DFT results

Si0.5Ge0.5(100)-(2×1) at 1 ML H coverage (one H on each dimer atom), band of the Ge-H stretch of GeH bonded to Ge and two Si (2 modes per cell), A_cell = 1.2 nm² / r²SCAN+rVV10 (remark: not checked against measurements; this method's intensities are noisy on Si and Ge, and weak ones by twofold or more; one random arrangement of the alloy) / infrared band strength per cell for out-of-plane polarisation 21 km/mol
α-cristobalite SiO2(101) slab bearing 4.9 single silanols (≡Si-OH) per square nanometer of surface, band of the O-H stretch of OH bonded to Si (2 modes per cell) at the reacting site before the step O-H* + Si(nPr)Cl3 → O-Si(nPr)Cl2* + HCl, A_cell = 1.6 nm² / DFT-PBEsol (remark: not checked against measurements; rough, from few k-points) / total in-plane IR intensity per cell (both components added) 800 km/mol
2×1-reconstructed (100) face of silicon with one hydrogen atom chemisorbed on every dimer atom, band of the bend of SiH bonded to three Si (2 modes per cell) at the reacting site after the step Si-H* + HfBr4 → Si-HfBr3* + HBr, A_cell = 1.2 nm² / DFT-PBEsol (remark: not checked against measurements; the product may have lower forms; rough, from few k-points) / total in-plane IR intensity per cell (both components added) 550 km/mol
bare molybdenum (110) substrate, band of the antisymmetric deformation of CH3 bonded to C (2 modes per cell) at the reacting site after the step EtSH → SEt* + H* (EtSH dissociates at a bond to H), A_cell = 1.1 nm² / r²SCAN+rVV10 (remark: not checked against measurements; the product may have lower forms) / infrared band strength per cell for out-of-plane polarisation 2.4 km/mol
clean Si0.75Ge0.25(001)-2×1, band of the wag of SiH2 bonded to two Si (mixed with the twist of SiH2 bonded to two Si; one mode per cell) at the reacting site after the step Si2H6(g) → Si2H5* + H* (at the two atoms of one dimer (bare Si and bare Si)), A_cell = 2.4 nm² / rev-vdW-DF2 (remark: not checked against measurements; the product may have lower forms) / infrared band strength per cell for out-of-plane polarisation 1.4 km/mol
OH-terminated monoclinic ZrO2(-111) (4.5 bridging OH nm⁻²), band of the antisymmetric C-H stretch of CH3 bonded to Si (6 modes per cell) at the reacting site after the step O-H* + SiMe3(NMe2) → O-SiMe3* + HNMe2, A_cell = 1.3 nm² / rev-vdW-DF2 (remark: not checked against measurements; the product may have lower forms) / infrared band strength per cell for out-of-plane polarisation 20 km/mol
H-terminated 4H-SiC(0001) (one H per surface Si atom), band of the symmetric Si-C stretch of CH3 bonded to Si (one mode per cell) at the reacting site after the step Si-H* + SiMe3(NMe2) → Si-SiMe3* + HNMe2, A_cell = 1.0 nm² / rev-vdW-DF2 (remark: not checked against measurements; the product may have lower forms) / infrared band strength per cell for out-of-plane polarisation 2.3 km/mol
(0001)-oriented β-Si3N4 with 6.0 NH2 and 6.0 NH surface species per nm², band of the Si-N stretch of NH2 bonded to Si (mixed with the motion of the slab's own bonds; one mode per cell) at the reacting site before the step Mo(CO)6 → Mo(CO)5* + CO, A_cell = 1.5 nm² / r²SCAN+rVV10 (remark: not checked against measurements) / infrared band strength per cell for out-of-plane polarisation 21 km/mol
bare Ru(0001), band of the rock of CH3 bonded to N (the 3rd highest in wavenumber of 3 such; 2 modes per cell) at the reacting site before the step NMe2* + H* → HNMe2 (earlier: HNMe2 dissociates at a bond to H), 1.0 nm² cell / rev-vdW-DF2 (remark: not checked against measurements) / infrared band strength per cell for out-of-plane polarisation 0.0 km/mol
hydroxylated m-HfO2(-111) with 2.3 terminal and 2.3 bridging OH groups per nm², band of the bend of NH bonded to C and Hf (mixed with the skeletal bend at OH bonded to two Hf; the lower in wavenumber of 2 such; one mode per cell) at the reacting site after the step OH* + aniline → NHPh* + H2O, A_cell = 1.3 nm² / rev-vdW-DF2 (remark: not checked against measurements; the product may have lower forms; less sure, as it couples to atoms that were held) / infrared band strength per cell for out-of-plane polarisation 31 km/mol
hydroxylated α-Al2O3(0001), with 15.3 bridging OH per nm², band of the skeletal bend at Mo bonded to five F and O (one mode per cell) at the reacting site before the step O-MoF5* + H2O → O-MoF4(OH)* + HF (earlier: MoF6 binds at O-H and loses F as HF), 1.4 nm² cell / DFT-PBEsol (remark: not checked against measurements; less sure, as it couples to atoms that were held; rough, from few k-points) / total in-plane IR intensity per cell (both components added) 1.9 km/mol
fluorinated β-Ga2O3(010), with 2.9 terminal F and 8.7 bridging F per nm², band of the Ga-F stretch of F bonded to Ga (4 modes per cell), 1.4 nm² cell / DFT-PBEsol (remark: not checked against measurements) / infrared band strength per cell for out-of-plane polarisation 120 km/mol